Calculated properties

MoSiO6P (space group C2/c) by r2SCAN+U+rVV10 → largest atomic moment 1.73 μB, magnetisation 0.00 T, lead of parallel spins over the best other order -26 meV per magnetic atom